{"compound": "K2SBr3Cl3", "space_group": "Fmm2, #42", "method": "PBEsol+D3(BJ)", "electron effective mass m* [m_e]": 0.31}
{"compound": "YVO4", "space_group": "I41/amd", "method": "MS2", "electron effective mass m* [m_e]": 1.21}
{"compound": "Cu2C2N2TeS", "space_group": "Pm", "method": "r2SCAN+SOC", "electron effective mass m* [m_e]": 0.50}
{"compound": "ZnSe", "space_group": "R-3m", "method": "DFT (LDA)", "electron effective mass m* [m_e]": 0.18, "lab value": "ZnSe (phase not stated): electron mass = 0.16 m_e (4.2 K, photoluminescence)"}
{"compound": "AsSe2", "space_group": "C2/m, #12", "system": "two-dimensional crystal, 2-layer", "method": "r2SCAN+rVV10", "electron effective mass m* [m_e]": 0.23}
{"compound": "Sn4SSe7", "space_group": "Cm, #8", "system": "two-dimensional crystal, number of layers: 1", "method": "r2SCAN+D3(BJ)", "remark": "doubtful", "electron effective mass m* [m_e]": 0.33}
{"compound": "CsKCd2P2", "space_group": "P-3m1, #164", "method": "HLE17", "electron effective mass m* [m_e]": 0.09}
{"compound": "BaZnSe2", "space_group": "P42/m", "method": "DFT (LDA)", "electron effective mass m* [m_e]": 0.27}
{"compound": "K4Au4Se7S", "space_group": "Imm2, #44", "method": "DFT (r2SCAN)", "electron effective mass m* [m_e]": 0.66}
{"compound": "Ti2GeO6", "space_group": "P42/mnm, #136", "method": "DFT (PBEsol)", "electron effective mass m* [m_e]": 1.12}
{"compound": "CsRbMg2P2", "space_group": "P4mm", "method": "DFT (LDA)", "remark": "doubtful: the result may owe much to the strain of another method's geometry", "electron effective mass m* [m_e]": 0.16}
{"compound": "Ba2Sn3PbTe6", "space_group": "Cm, #8", "method": "DFT (r2SCAN)", "electron effective mass m* [m_e]": 0.21}
{"compound": "NiPO4", "space_group": "I41md, #109", "method": "DFT (r2SCAN)", "electron effective mass m* [m_e]": 1.45}
{"compound": "ZrSe2", "space_group": "P63mc, #186", "system": "two-dimensional crystal, 4-layer", "method": "r2SCAN+D3(BJ)", "electron effective mass m* [m_e]": 0.40}
{"compound": "K2PbSeTe", "space_group": "P21/m, #11", "method": "PBEsol+D3", "electron effective mass m* [m_e]": 0.35}
{"compound": "Mg2Hg2SeS3", "space_group": "Pm", "method": "mBEEF", "electron effective mass m* [m_e]": 0.21}
{"compound": "Cs2Hg2Br2ICl3", "space_group": "Pm", "method": "GAM", "electron effective mass m* [m_e]": 0.50}
{"compound": "Y3Sc2InN6", "space_group": "C2/m", "method": "DFT (LDA)", "remark": "doubtful", "electron effective mass m* [m_e]": 0.30}
{"compound": "Sn2PtS6", "space_group": "C2/m, #12", "method": "r2SCAN+D3(BJ)", "electron effective mass m* [m_e]": 0.46}
{"compound": "YSiTe3", "space_group": "P-31m, #162", "method": "HSE06+D3", "electron effective mass m* [m_e]": 0.42}
{"compound": "Pb2CdS2Se", "space_group": "P1, #1", "method": "r2SCAN+rVV10", "electron effective mass m* [m_e]": 0.23}
{"compound": "LiAgUF8", "space_group": "I-4m2, #119", "method": "DFT (PBEsol)", "remark": "doubtful", "electron effective mass m* [m_e]": 5.69}
{"compound": "Ag2Zn4AlGaO8", "space_group": "Amm2, #38", "method": "DFT (r2SCAN)", "electron effective mass m* [m_e]": 0.22}
{"compound": "Mo4S5Se2Te", "space_group": "Pm", "method": "r2SCAN+D3(BJ)", "remark": "doubtful", "electron effective mass m* [m_e]": 0.69}